{"compound": "gaseous IrF(CO)2", "system": "name: dicarbonylfluoroiridium", "method": "r²SCAN-D4//ωB97X-D3(BJ)", "remark": "not checked against measurements", "vertical IE [eV]": 9.80, "adiabatic ionisation energy [eV]": 9.71, "VEA [eV]": 1.36, "adiabatic EA [eV]": 1.94, "vertical detachment energy of the anion [eV]": 2.48}
{"compound": "gaseous PMe2(NCO)", "system": "name: (isocyanato)dimethylphosphine", "method": "PBE0-D3(BJ)//ωB97X-D3(BJ)", "remark": "not checked against measurements", "vertical IE [eV]": 8.76, "adiabatic ionisation energy [eV]": 8.01}
{"compound": "gaseous Zn(allyl)", "system": "name: (allyl)zinc", "method": "B2GP-PLYP-D3(BJ)//ωB97X-D3(BJ)", "remark": "not checked against measurements", "vertical IE [eV]": 6.96, "adiabatic ionisation energy [eV]": 6.89, "VEA [eV]": 0.99, "adiabatic EA [eV]": 1.16, "vertical detachment energy of the anion [eV]": 1.24}
{"compound": "gaseous RhS", "system": "name: rhodium monosulfide", "method": "CCSD(T)//ωB97X-D3(BJ)", "remark": "not checked against measurements", "vertical IE [eV]": 8.35, "adiabatic ionisation energy [eV]": 8.31, "VEA [eV]": 1.82, "adiabatic EA [eV]": 1.83, "vertical detachment energy of the anion [eV]": 1.84}
{"compound": "gaseous AlH", "system": "name: aluminium monohydride", "method": "PBE0-D3(BJ)//ωB97X-D3(BJ)", "vertical IE [eV]": 8.13, "adiabatic ionisation energy [eV]": 8.13}
{"compound": "gaseous SbO(OH)2", "system": "name: dihydroxooxoantimony", "method": "PBE0-D3(BJ)//ωB97X-D3(BJ)", "remark": "not checked against measurements", "vertical IE [eV]": 10.38, "adiabatic ionisation energy to the rearranged cation [eV]": 9.23, "VEA [eV]": 2.78, "adiabatic EA [eV]": 3.22, "vertical detachment energy of the anion [eV]": 3.49}
{"compound": "gaseous MoCpCl(CO)3", "system": "name: tricarbonylchloro(cyclopentadienyl)molybdenum", "method": "ωB97M-V//ωB97X-D3(BJ)", "remark": "not checked against measurements", "vertical IE [eV]": 7.90, "adiabatic ionisation energy [eV]": 7.34, "VEA [eV]": 0.56, "adiabatic EA [eV]": 1.47, "vertical detachment energy of the anion [eV]": 2.19}
{"compound": "gaseous MeSH", "system": "name: methanethiol", "method": "B2GP-PLYP-D3(BJ)//ωB97X-D3(BJ)", "vertical IE [eV]": 9.35, "adiabatic ionisation energy [eV]": 9.28}
{"compound": "gaseous Si(OMe)3(StBu)", "system": "name: (tert-butanethiolato)trimethoxysilane", "method": "B2GP-PLYP-D3(BJ)//ωB97X-D3(BJ)", "remark": "not checked against measurements", "vertical IE [eV]": 8.76, "adiabatic ionisation energy [eV]": 8.19, "EA_ad (anion is a loosely bound fragment complex) [eV]": 0.29, "VDE of the anionic complex of weakly interacting fragments [eV]": 3.44}
{"compound": "gaseous MoO(OH)", "system": "name: hydroxooxomolybdenum", "method": "CCSD(T)//ωB97X-D3(BJ)", "remark": "not checked against measurements", "vertical IE [eV]": 8.06, "adiabatic ionisation energy [eV]": 8.00, "VEA [eV]": 0.97, "adiabatic EA [eV]": 1.06, "vertical detachment energy of the anion [eV]": 1.06}
{"compound": "gaseous Si(GeH3)Cl3", "system": "name: trichloro(germyl)silane", "method": "ωB97M-V//ωB97X-D3(BJ)", "vertical IE [eV]": 10.48}
{"compound": "gaseous SiMe(CF3)", "system": "name: methyl(trifluoromethyl)silicon", "method": "PBE0-D3(BJ)//ωB97X-D3(BJ)", "remark": "not checked against measurements", "vertical IE [eV]": 9.20, "adiabatic ionisation energy [eV]": 8.66, "VEA [eV]": 1.29, "vertical detachment energy of the anion [eV]": 1.59}
{"compound": "gaseous GaMe(OSiMe3)", "system": "name: methyl(trimethylsiloxo)gallium", "method": "PBE0-D3(BJ)//ωB97X-D3(BJ)", "remark": "not checked against measurements", "vertical IE [eV]": 7.47, "adiabatic ionisation energy [eV]": 6.29, "VEA [eV]": 1.01, "adiabatic EA [eV]": 1.48, "vertical detachment energy of the anion [eV]": 1.83}
{"compound": "gaseous SiMe2(iPr)", "system": "name: isopropyldimethylsilicon", "method": "PBE0-D3(BJ)//ωB97X-D3(BJ)", "remark": "not checked against measurements", "vertical IE [eV]": 7.13, "adiabatic ionisation energy [eV]": 6.12, "VEA [eV]": 0.20, "vertical detachment energy of the anion [eV]": 1.36}
{"compound": "gaseous SeBr3", "system": "name: selenium tribromide", "method": "B2GP-PLYP-D3(BJ)//ωB97X-D3(BJ)", "remark": "not checked against measurements", "vertical IE [eV]": 8.86, "adiabatic ionisation energy [eV]": 7.87, "VEA [eV]": 3.02, "adiabatic EA [eV]": 3.90, "vertical detachment energy of the anion [eV]": 4.14}
{"compound": "gaseous SiF", "system": "name: fluorosilylidyne radical", "method": "B2GP-PLYP-D3(BJ)//ωB97X-D3(BJ)", "remark": "not checked against measurements", "vertical IE [eV]": 7.44, "VEA [eV]": 0.70, "vertical detachment energy of the anion [eV]": 0.85}
{"compound": "gaseous HfH(NMe2)3", "system": "name: tris(dimethylamido)hydridohafnium", "method": "r²SCAN-D4//ωB97X-D3(BJ)", "remark": "not checked against measurements", "vertical IE [eV]": 7.29, "adiabatic ionisation energy [eV]": 6.99}
{"compound": "gaseous Cl2O", "system": "name: dichlorine monoxide", "method": "CCSD(T)//ωB97X-D3(BJ)", "remark": "not checked against measurements", "vertical IE [eV]": 10.91, "VEA [eV]": 0.95, "EA (adiabatic, highly elongated anion geometry) [eV]": 2.40, "VDE (anion optimizes to a highly stretched structure) [eV]": 3.68}
{"compound": "gaseous BeCl2", "system": "name: beryllium dichloride", "method": "B2GP-PLYP-D3(BJ)//ωB97X-D3(BJ)", "remark": "not checked against measurements", "vertical IE [eV]": 12.13, "adiabatic ionisation energy [eV]": 12.13, "adiabatic EA [eV]": 0.25, "vertical detachment energy of the anion [eV]": 1.29}
{"compound": "gaseous Hf(OMe)4", "system": "name: tetramethoxohafnium", "method": "PBE0-D3(BJ)//ωB97X-D3(BJ)", "remark": "not checked against measurements", "vertical IE [eV]": 9.04, "adiabatic ionisation energy [eV]": 8.94}
{"compound": "gaseous In(NCO)2", "system": "name: bis(isocyanato)indium", "method": "ωB97M-V//ωB97X-D3(BJ)", "remark": "not checked against measurements", "vertical IE [eV]": 9.09, "adiabatic ionisation energy [eV]": 8.08, "VEA [eV]": 2.88, "adiabatic EA [eV]": 3.55, "vertical detachment energy of the anion [eV]": 4.10}
{"compound": "gaseous HfF4(py)", "system": "name: tetrafluoro(pyridine)hafnium", "method": "r²SCAN-D4//ωB97X-D3(BJ)", "remark": "not checked against measurements", "vertical IE [eV]": 10.49, "adiabatic ionisation energy (cation relaxes to weakly associated fragments) [eV]": 9.69, "VEA [eV]": 0.53, "adiabatic EA [eV]": 1.14, "vertical detachment energy of the anion [eV]": 1.74}
{"compound": "gaseous RhH2F", "system": "name: fluorodihydridorhodium", "method": "PBE0-D3(BJ)//ωB97X-D3(BJ)", "remark": "not checked against measurements; a species has a lower, rearranged form", "vertical IE [eV]": 9.95, "VEA [eV]": 1.04, "adiabatic EA [eV]": 2.20}
{"compound": "gaseous SiMe2(OSiH3)", "system": "name: dimethyl(siloxo)silicon", "method": "ωB97M-V//ωB97X-D3(BJ)", "remark": "not checked against measurements", "vertical IE [eV]": 7.25, "adiabatic ionisation energy [eV]": 5.93, "VEA [eV]": 0.51, "adiabatic EA [eV]": 1.27, "vertical detachment energy of the anion [eV]": 1.92}
{"compound": "gaseous WCp(CO)2(NO)", "system": "name: dicarbonyl(cyclopentadienyl)(nitrosyl)tungsten", "method": "PBE0-D3(BJ)//ωB97X-D3(BJ)", "remark": "not checked against measurements", "vertical IE [eV]": 7.79, "adiabatic ionisation energy [eV]": 7.64, "VEA [eV]": 0.29, "adiabatic EA [eV]": 0.82, "vertical detachment energy of the anion [eV]": 1.49}
{"compound": "gaseous ScCl2(OEt)", "system": "name: dichloro(ethoxo)scandium", "method": "CCSD(T)//ωB97X-D3(BJ)", "remark": "not checked against measurements", "vertical IE [eV]": 10.87, "adiabatic ionisation energy [eV]": 10.07, "VEA [eV]": 0.90, "adiabatic EA [eV]": 1.10, "vertical detachment energy of the anion [eV]": 1.36}
{"compound": "gaseous WF5(OH)", "system": "name: pentafluoro(hydroxo)tungsten", "method": "ωB97M-V//ωB97X-D3(BJ)", "remark": "not checked against measurements", "vertical IE [eV]": 13.80, "adiabatic ionisation energy [eV]": 11.91, "VEA [eV]": 2.19, "adiabatic EA [eV]": 2.83, "vertical detachment energy of the anion [eV]": 3.55}
{"compound": "gaseous n-C3F7OCH3", "system": "name: heptafluoropropyl methyl ether", "method": "B2GP-PLYP-D3(BJ)//ωB97X-D3(BJ)", "vertical IE [eV]": 12.35}
{"compound": "gaseous HfCpCl3", "system": "name: trichloro(cyclopentadienyl)hafnium", "method": "ωB97M-V//ωB97X-D3(BJ)", "remark": "not checked against measurements", "vertical IE [eV]": 9.82, "adiabatic ionisation energy [eV]": 9.32, "VEA [eV]": 0.29, "adiabatic EA [eV]": 0.71, "vertical detachment energy of the anion [eV]": 1.15}
{"compound": "gaseous EtPO3H2", "system": "name: ethylphosphonic acid", "method": "PBE0-D3(BJ)//ωB97X-D3(BJ)", "vertical IE [eV]": 10.57}
{"compound": "gaseous Ir(CO)3(NO)", "system": "name: tricarbonyl(nitrosyl)iridium", "method": "PBE0-D3(BJ)//ωB97X-D3(BJ)", "remark": "not checked against measurements", "vertical IE [eV]": 8.98, "adiabatic ionisation energy [eV]": 8.20, "VEA [eV]": 0.58, "adiabatic EA [eV]": 1.57, "vertical detachment energy of the anion [eV]": 2.52}
{"compound": "gaseous RhMe3", "system": "name: trimethylrhodium", "method": "B2GP-PLYP-D3(BJ)//ωB97X-D3(BJ)", "remark": "not checked against measurements", "vertical IE [eV]": 8.03, "adiabatic ionisation energy [eV]": 7.86, "adiabatic EA [eV]": 0.22, "vertical detachment energy of the anion [eV]": 1.81}